Simulation summary

Ag8SbAs2 (C2/m) was studied in PET-MAD-S 1.6 (machine-learned potential), where its enthalpy of formation equals 0.13 eV per atom.

Within r2SCAN-L, CdHg6SeTe6 (Imm2) (remark: doubtful: it includes the strain energy of another functional's geometry) is found to have an enthalpy of formation of -0.19 eV per atom.

Within GGA-PBEsol, Pt9Li2Ag (P-3m1) is found to have an enthalpy of formation of -0.25 eV per atom.

Within GGA-PBEsol, Co5Pd3 (R3m) is found to have an enthalpy of formation of 0.10 eV per atom.

Within LDA, SnSi2N4 (Pm) (remark: doubtful: it includes the strain energy of another functional's geometry) is found to have an enthalpy of formation of -0.88 eV per atom.

Within GGA-PBEsol, CoNi2Cu2Al5 (P4mm) is found to have an enthalpy of formation of -0.48 eV per atom.

Sc2Ni3Si (P6_3/mmc) was studied in GGA-PBEsol, where its enthalpy of formation equals -0.77 eV per atom.

Within r2SCAN+SOC, LaGa (Cmcm) is found to have an enthalpy of formation of -0.64 eV per atom.